When a Re-on-W substitution (Re_W) in HfWRuC [P-6m2, no. 187] (1 out of 8) is calculated with HSE06, the near-Fermi-level density of states (DOS, window half-width ≈ 0.4 eV) is 0.410 states/eV per atom.
When B2AlIn5Sb4As4 [Imm2] is calculated with PBEsol, the near-Fermi-level density of states (DOS, window half-width ≈ 0.4 eV) is 0.135 states/eV per atom and the mixing energy relative to BAl₃Sb₂As₂ and BIn₃Sb₂As₂ in the Cmm2 structure is 7.200 meV/atom.
We ran r2SCAN on Ga substituting for Ge in BaAl2Ge2 [I4/mmm] (1 in 10) and found that its near-Fermi-level density of states (DOS, window half-width ≈ 0.4 eV) is 0.255 states/eV per atom.
We ran HSE06 on Mo₄Mn₅CrFe₂ [C2/m, no. 12] (remark: doubtful: the average over energy may be far from the value at the Fermi level itself, and can even change the other way) and found that its near-Fermi-level density of states (DOS, window half-width ≈ 0.4 eV) is 0.808 states/eV per atom.
When a Ge-on-C substitution (Ge_C) (next to 6 Ti) in HfTiGaC [P-3m1, no. 164] (1 out of 8) is calculated with PBEsol, the near-Fermi-level density of states (DOS, window half-width ≈ 0.4 eV) is 0.396 states/eV per atom.
When a neutral Cu-on-As antisite defect (Cu_As) (site 1 of 3) in Ca₂Pt₃CuAs₄ [P-4m2, no. 115] (30-site supercell) is calculated with PBEsol, the near-Fermi-level density of states (DOS, window half-width ≈ 0.4 eV) is 0.404 states/eV per atom.
When a neutral Ir vacancy defect (v_Ir) (site 2 of 3) in Mo₂Ir₅Pt [Amm2, no. 38] (32-site supercell) is calculated with SCAN+rVV10, the near-Fermi-level density of states (DOS, window half-width ≈ 0.4 eV) is 0.665 states/eV per atom.
When a neutral O vacancy (site 4 of 6) in CuGaSn3O8 [Cm] (26-atom cell) is calculated with r2SCAN, the near-Fermi-level density of states (DOS, window half-width ≈ 0.4 eV) is 0.211 states/eV per atom.
When ZrTa₃Al₂C₂ [P3m1, no. 156] is calculated with r2SCAN+SOC, the near-Fermi-level density of states (DOS, window half-width ≈ 0.4 eV) is 0.304 states/eV per atom.
We ran HSE06 on FePd7 [Fm-3m] and found that its near-Fermi-level density of states (DOS, window half-width ≈ 0.4 eV) is 0.526 states/eV per atom, its spin polarisation of the electronic states near the Fermi level is -66.59 % and its highest spin moment of any atom is 3.852 μ_B.
We ran PBEsol on Cl substituting for S in CrNi3S4 [P-43m] (1 in 16) and found that its near-Fermi-level density of states (DOS, window half-width ≈ 0.4 eV) is 0.732 states/eV per atom, its cell spin magnetic moment is 0.000 μ_B and its highest spin moment of any atom is 0.000 μ_B.
We ran GFN1-xTB (tight binding) on TaNb₂WS₈ [Pmm2, no. 25] and found that its near-Fermi-level density of states (DOS, window half-width ≈ 0.4 eV) is 0.670 states/eV per atom.
We ran r2SCAN on ZrNbSn [I4/mmm] and found that its near-Fermi-level density of states (DOS, window half-width ≈ 0.4 eV) is 0.560 states/eV per atom.
When HfTaS₂Te₂ [P3m1, no. 156] is calculated with rev-vdW-DF2, the near-Fermi-level density of states (DOS, window half-width ≈ 0.4 eV) is 0.464 states/eV per atom.
When a Cd-on-vanadium substitution (Cd_V) in spinel FeV₂O₄ (1 out of 8) is calculated with HSE06 (remark: doubtful: the run may have ended in a false, metastable or unconverged electronic or spin state), the near-Fermi-level density of states (DOS, window half-width ≈ 0.4 eV) is 0.151 states/eV per atom, the spin polarisation of the electronic states near the Fermi level is -100 % and the highest spin moment of any atom is 3.681 μ_B.
We ran HSE06 on LaNpAu4Ge4 [Cmmm] and found that its near-Fermi-level density of states (DOS, window half-width ≈ 0.4 eV) is 0.249 states/eV per atom.